DFT results

[transition-state theory on PBEsol with r2SCAN+rVV10's prefactor] a single Cu adatom on Cu(100) with Ag in a quarter of its top layer (remark: not checked against measurements; the added element's arrangement is assumed): Γ_hop per path in the easiest direction at 25 °C = 33 s⁻¹, Γ_hop per path in the easiest direction at 100 °C = 5800 s⁻¹, Γ_hop per path in the easiest direction at 250 °C = 2.1e+06 s⁻¹, Γ_hop per path in the easiest direction at 400 °C = 5.6e+07 s⁻¹
[transition-state theory on r2SCAN+rVV10] single adatom of Co on the Ru(0001) substrate capped with one pseudomorphic Au layer (remark: not checked against measurements; the added element's arrangement is assumed): Γ_hop per path in the easiest direction at 25 °C = 1e+11 s⁻¹
[transition-state theory on r2SCAN+rVV10] a single Cu adatom on two layers of pseudomorphic Pd on Mo(110) (remark: not checked against measurements; the adatom is partly embedded, or the surface buckles under it; probably depends on the cell's size; the added element's arrangement is assumed): Γ_hop per path in the easiest direction at 25 °C = 21000 s⁻¹, Γ_hop per path in the easiest direction at 100 °C = 950000 s⁻¹, Γ_hop per path in the easiest direction at 250 °C = 7.3e+07 s⁻¹, Γ_hop per path in the easiest direction at 400 °C = 8.2e+08 s⁻¹
[transition-state theory on PBEsol with r2SCAN+rVV10's prefactor] isolated W adatom on W(110) with 0.25 ML of Cu substituted into the surface layer (remark: not checked against measurements; the added element's arrangement is assumed): Γ_hop per path in the easiest direction at 25 °C = 3.2e-09 s⁻¹, Γ_hop per path in the easiest direction at 100 °C = 5.1e-05 s⁻¹, Γ_hop per path in the easiest direction at 250 °C = 3.2 s⁻¹, Γ_hop per path in the easiest direction at 400 °C = 1400 s⁻¹